DFT results

Calculations on ScCoH3 (space group Cmcm) with r2SCAN yield a ⟨μ_spin(Co)⟩ including induced moments of 0.72 Bohr magnetons.
With r2SCAN, we obtain for Rh2Ni (space group Immm, no. 71) a ⟨μ_spin(Ni)⟩ including induced moments of 0.75 Bohr magnetons and a ⟨μ_spin(Rh)⟩ including induced moments of 0.46 Bohr magnetons.
Calculations on BaCuO2 (space group C2/m) with r2SCAN+U yield a ⟨μ_spin(Cu)⟩ including induced moments of 1 Bohr magnetons.
Calculations on AcRhRuO6 (space group P312) with r2SCAN yield a ⟨μ_spin(Rh)⟩ including induced moments of 0.51 Bohr magnetons and a ⟨μ_spin(Ru)⟩ including induced moments of 2.49 Bohr magnetons.
Calculations on MnLi2Cl4 (space group Imma, no. 74) with r2SCAN+U yield a ⟨μ_spin(Mn)⟩ including induced moments of 5 Bohr magnetons.
With r2SCAN, we obtain for Mn2CaP2 (space group P-3m1, no. 164) a ⟨μ_spin(Mn)⟩ including induced moments of 4.42 Bohr magnetons.
With r2SCAN+U, we obtain for WCoO3F2 (space group Cmcm, no. 63) a ⟨μ_spin(Co)⟩ including induced moments of 3 Bohr magnetons.
With r2SCAN, we obtain for MoLi5O5 (space group C2/m, no. 12) a ⟨μ_spin(Mo)⟩ including induced moments of 0.71 Bohr magnetons.
Calculations on Rb3Cd2CrCl9 (space group C2/m) with r2SCAN+U+rVV10 yield a ⟨μ_spin(Cr)⟩ including induced moments of 4 Bohr magnetons.
With r2SCAN+U, we obtain for CoLa2Ba2Te2O12 (space group R-3, no. 148) a ⟨μ_spin(Co)⟩ including induced moments of 3 Bohr magnetons.
Calculations on NiAg2Ba2O2Se2 (space group I4/mmm, no. 139) with r2SCAN yield a ⟨μ_spin(Ni)⟩ including induced moments of 1.8 Bohr magnetons.
Calculations on EuCsI2Cl (space group P4/mbm, no. 127) with r2SCAN+U yield a ⟨μ_spin(Eu)⟩ including induced moments of 6.95 Bohr magnetons.
With r2SCAN+U, we obtain for Ra2CrF6 (space group Cmce) a ⟨μ_spin(Cr)⟩ including induced moments of 4 Bohr magnetons.
Calculations on SrCu3Ti4O12 (space group Im-3) with r2SCAN+U yield a ⟨μ_spin(Cu)⟩ including induced moments of 1 Bohr magnetons.
Calculations on PdBiTeO6 (space group P-31c, no. 163) with r2SCAN yield a ⟨μ_spin(Pd)⟩ including induced moments of 1 Bohr magnetons.
Calculations on CuMoO4 (space group P-1) with r2SCAN+U yield a ⟨μ_spin(Cu)⟩ including induced moments of 1 Bohr magnetons.